Simulation summary

r²SCAN gives Al5BN6 in P3m1 an orientationally averaged effective hole mass (harmonic average) of 0.810 m_0.
LDA gives LuNiP in F-43m an orientationally averaged effective hole mass (harmonic average) of 0.235 m_0.
GGA-PBE gives lithium iodide in P63mc (-2.25% equibiaxial strain in (0001)) an orientationally averaged effective hole mass (harmonic average) of 0.904 m_0.
GGA-PBE predicts that Mg3ZnO4 in Imm2 (under uniaxial strain of -1% in the [100] direction) has an orientationally averaged effective hole mass (harmonic average) of 1.994 m_0, an energy relative to the unstrained structure of 0.384 meV per atom and a longitudinal stress in uniaxial tension (+) or compression (−) of -1.001 GPa.
GGA-PBEsol gives CdMnTe2 in Cm (under +1.5% shear between [100] and [010]) (remark: doubtful: the k-points may have missed a band edge, or a crossing of bands) an orientationally averaged effective hole mass (harmonic average) of 0.500 m_0.
LDA gives W3MoSe4Te4 in Pm (under uniaxial strain of -1.2% in the [100] direction) (remark: doubtful) an orientationally averaged effective hole mass (harmonic average) of 1.259 m_0.
GLLB-SC gives H2ZrTeO6 in R-3 (under an applied pressure of 8 GPa) (remark: doubtful) an orientationally averaged effective hole mass (harmonic average) of 1.355 m_0.
LDA gives a sheet of Ga4N3Cl3 an orientationally averaged effective hole mass (harmonic average) of 2.128 m_0.
r²SCAN predicts that SrPbZrHfO6 in I-4 (remark: doubtful) has an orientationally averaged effective hole mass (harmonic average) of 1.633 m_0.
mBJ predicts that CuAg2TeS3I in Cm has an orientationally averaged effective hole mass (harmonic average) of 0.943 m_0.
PBE+D3(BJ) predicts that GaBP2 in P3m1 (+1.6% biaxial strain parallel to (0001), zero out-of-plane strain) has an orientationally averaged effective hole mass (harmonic average) of 0.319 m_0, an energy relative to the unstrained structure of 5.893 meV per atom and a half-trace of the in-plane stress tensor (compression negative) of 3.797 GPa.
BLYP gives a 2D sheet of molybdenum disulfide an orientationally averaged effective hole mass (harmonic average) of 2.346 m_0.
LAK predicts that Pb5SeTe4 in R-3m (under uniaxial strain of -3% in the [11-20] direction) (remark: doubtful) has an orientationally averaged effective hole mass (harmonic average) of 0.115 m_0.
LAK predicts that KLaZr2O6 in I-42m (-2.4% biaxial strain in the (001) plane) has an orientationally averaged effective hole mass (harmonic average) of 1.371 m_0.
rVV10 gives BaPbZr2O6 in Pmm2 (+3% strain along [001], no Poisson relaxation) (remark: doubtful) an orientationally averaged effective hole mass (harmonic average) of 1.832 m_0.
GGA-PBE predicts that lithium sulfide in Fm-3m (constrained to the Li2Se lattice) has an orientationally averaged effective hole mass (harmonic average) of 0.787 m_0, a Voigt–Reuss–Hill shear modulus of 23.55 GPa, an E_VRH of 51.66 GPa, a C11 of 60.14 GPa and a C12 of 1.97 GPa.
GGA-PBEsol gives magnesium metagermanate in C2/m (+3% biaxial strain parallel to (001), zero out-of-plane strain) (remark: doubtful) an orientationally averaged effective hole mass (harmonic average) of 2.829 m_0.
GGA-PBEsol predicts that a 2D sheet of Sn3SSe5 has an orientationally averaged effective hole mass (harmonic average) of 0.391 m_0.
LDA predicts that GeSiO4 in C2 (remark: doubtful) has an orientationally averaged effective hole mass (harmonic average) of 3.103 m_0.
PBEsol+D3 gives CaSrO4 in C2/m an orientationally averaged effective hole mass (harmonic average) of 1.231 m_0.
optB86b-vdW gives germanium telluride in P63/mmc (constrained to the SnTe lattice) (remark: doubtful) an orientationally averaged effective hole mass (harmonic average) of 0.180 m_0. In the lab, GeTe (R3m) shows a hole mass of 0.3 m_e (2e+20 carriers per cm³, density-of-states).
GGA-PBEsol predicts that Mo4SeTe7 in P3m1 (+1% strain along [1-100], no Poisson relaxation) has an orientationally averaged effective hole mass (harmonic average) of 1.446 m_0.
SCAN gives Hf2IrAgSn2 in R3m (+1.6% uniaxial strain along [1-100], other dimensions held) an orientationally averaged effective hole mass (harmonic average) of 0.373 m_0.
PBE+D3(BJ) predicts that W4S3Se5 in P3m1 (+2% biaxial strain parallel to (0001), zero out-of-plane strain) has an orientationally averaged effective hole mass (harmonic average) of 0.839 m_0, an energy relative to the unstrained structure of 11.60 meV per atom and a half-trace of the in-plane stress tensor (compression negative) of 4.831 GPa.
GGA-PBE predicts that ScAl3O6 in Cm (-0.5% equibiaxial strain in (100)) has an orientationally averaged effective hole mass (harmonic average) of 2.381 m_0, an energy relative to the unstrained structure of 0.505 meV per atom and a half-trace of the in-plane stress tensor (compression negative) of -1.676 GPa.
GGA-PBEsol predicts that InGaP2 in Cm (under uniaxial strain of +1.5% in the [100] direction) has an orientationally averaged effective hole mass (harmonic average) of 0.171 m_0.
GFN1-xTB (tight binding) gives a 2D sheet of WMoSe4 (in-plane strain: +1.6%, biaxial) (remark: doubtful) an orientationally averaged effective hole mass (harmonic average) of 0.942 m_0.
GFN1-xTB (tight binding) gives a 2D sheet of Mo2S3Se (in-plane strain: +1%, biaxial) an orientationally averaged effective hole mass (harmonic average) of 1.215 m_0, an energy relative to the unstrained structure of 2.025 meV per atom and a mean in-plane stress (σ_xx + σ_yy)/2 (negative in compression) of 1.016 N/m.
GGA-PBEsol predicts that Li2PbGeS4 in I-4 (-2% biaxial strain in the (001) plane) has an orientationally averaged effective hole mass (harmonic average) of 0.997 m_0, an energy relative to the unstrained structure of 1.917 meV per atom and a half-trace of the in-plane stress tensor (compression negative) of -0.630 GPa.
GGA-PBE gives cubic lithium bismuthide an orientationally averaged effective hole mass (harmonic average) of 0.214 m_0.
LDA predicts that InAlN2 in Cm (+3% strain along [100], no Poisson relaxation) (remark: doubtful) has an orientationally averaged effective hole mass (harmonic average) of 0.466 m_0.
GGA-PBEsol gives Mg2Zn3S5 in R3m (+3% equibiaxial strain in (0001)) an orientationally averaged effective hole mass (harmonic average) of 0.667 m_0, an energy relative to the unstrained structure of 13.76 meV per atom and a half-trace of the in-plane stress tensor (compression negative) of 3.569 GPa.